formula; case; theory; remark; thermochemical threshold energy at 0 K [eV]
electron-attachment-induced fragmentation of vapor-phase Si₂H₅Cl into SiH₃SiHCl⁻ and neutral H; parent molecule: chlorodisilane; PBE0-D3(BJ)//ωB97X-D3(BJ); not checked against measurements; 1.51
the gas-phase dissociative electron attachment e⁻ + SiF3(dmae) → SiF3 + dmae⁻; dmae: 2-dimethylaminoethoxo; r2SCAN-D4//ωB97X-D3(BJ); not checked against measurements; 3.58
polar dissociation of an isolated RuI₃ molecule to RuI₂⁺ and I⁻ by electron impact; -; r2SCAN-D4//ωB97X-D3(BJ); "not checked against measurements; a ground state's spin is unsure"; 7.46
gas-phase electron–AlBr₂I collision process yielding the AlBr₂⁺ fragment ion, a neutral I atom and 2 free electrons; -; r2SCAN-D4//ωB97X-D3(BJ); not checked against measurements; 10.99